Simulation summary

YUS4 (#12) by HSE06 => calculated minimum direct energy gap 2.37 eV